DFT results

manganese zinc oxide (MnZnO2) in Pmc21, -3% (001) biaxial strain, out-of-plane dimension fixed | optB88-vdW (remark: doubtful) | density of states within about 0.2 eV of the Fermi level 0.057 states/eV per atom | spin polarisation near the Fermi level 74.12 %
ZrSiC2 in R3m, +4.5% (0001) biaxial strain, out-of-plane dimension fixed | DFT-PBEsol | theoretical band gap 1.13 eV
lithium germanide (Li3Ge2) in P4/mbm | MS2 (remark: doubtful: it includes the strain energy of another functional's geometry) | formation energy -0.24 eV/atom
AgAlSeS in I212121 | DFT-PBE | lowest optical phonon at the zone centre (negative if imaginary) 22.97 cm⁻¹
tetragonal HfO2, at 2 gigapascals | DFT-r2SCAN | static dielectric constant 85.4; vs measured: HfO2 (phase not stated) at ambient pressure: static permittivity = 25 (bulk value)
In4AsN3 in Cm | LAK | density of states within about 0.2 eV of the Fermi level 0.080 states/eV per atom
Fe6GeSi in P4/mmm | PET-OMat-S (machine-learned potential) | elastic constant C44 105.8 GPa
gallium aluminum phosphide (Ga3AlP4) in P3m1, uniaxial strain ∥ [0001]: +2% | DFT-PBEsol | static dielectric constant 12.1
Sn4S5Se3 in P3m1, ε_biax = +2% in the (0001) plane | PBE+D3(BJ) | hole mass (harmonic mean over directions) 0.691 m_e | energy relative to the unstrained cell 7.463 meV/atom | mean in-plane stress, positive in tension 2.534 GPa
indium gallium selenide (InGaSe2), atomically thin sheet | DFT (LDA) (remark: doubtful) | electron affinity 4.52 eV
MoSi2-type Hf2Cu in I4/mmm, -1.2% uniaxial strain along [001] | RPBE | density of states within about 0.2 eV of the Fermi level 0.501 states/eV per atom | mean Fermi velocity 4.009 10⁵ m/s
Al2NP in R3m, uniaxial strain ∥ [1-100]: -0.5% | DFT (LDA) | lowest optical phonon at the zone centre (negative if imaginary) 153.4 cm⁻¹